Computed values

According to r2SCAN, La3Pt2Sn4 (C2/m, #12) has a heat of formation of -0.99 eV per atom.
At the r2SCAN level, EuIr2Ge2 (I4/mmm) shows a heat of formation of -0.78 eV per atom.
According to r2SCAN, HoCu4In (F-43m, #216) has a heat of formation of -0.33 eV per atom.
According to r2SCAN+rVV10, (NO2)ClO4 (C2/c, #15) has a heat of formation of -0.03 eV per atom. As measured, it has a formation enthalpy of 8.7 kcal/mol (solid, 298 K).
At the r2SCAN level, Y3ScZn2 (P4/mmm, #123) shows a heat of formation of -0.23 eV per atom.
According to r2SCAN+rVV10, KAuCl2 (R-3m) has a heat of formation of -1.27 eV per atom.
According to r2SCAN+rVV10, C12H12CrO6 (R3c, #161) has a heat of formation of -0.37 eV per atom.
At the r2SCAN level, Zr2VSe4 (C2/m, #12) shows a heat of formation of -1.43 eV per atom.
At the r2SCAN level, NbRhIrGa (I-4m2, #119) shows a heat of formation of -0.66 eV per atom.
At the r2SCAN+rVV10 level, FePtSe4 (C2/m, #12) shows a heat of formation of -0.32 eV per atom.
At the r2SCAN level, Ta2Co12P7 (P-6, #174) shows a heat of formation of -0.56 eV per atom.
At the r2SCAN level, CaCoSi3 (Cmmm, #65) shows a heat of formation of -0.39 eV per atom.
According to r2SCAN, Na3Rh2PuS6 (C2/m, #12) has a heat of formation of -1.23 eV per atom.
According to r2SCAN+rVV10, Ba6BiSb2At3 (C2/m, #12) has a heat of formation of -1.55 eV per atom.
At the r2SCAN level, PdCuAu5 (Cmmm) shows a heat of formation of 0.03 eV per atom.
At the r2SCAN level, Cs3ReCl2F6 (C2/m, #12) shows a heat of formation of -2.50 eV per atom.